r2SCAN meta-GGA gives cubic Cu$_2$LiSi (Fm-3m, cubic) a density of electronic states g(E) within roughly 0.2 eV on either side of the Fermi level of 0.217 states/eV per atom and an average band velocity magnitude at E$_F$ of 10.98 10⁵ m/s.
DFT (PBEsol) predicts that tetragonal Pd$_2$LaGe$_2$ (I4/mmm, tetragonal) has an atomic volume of 19.0 A^3/atom.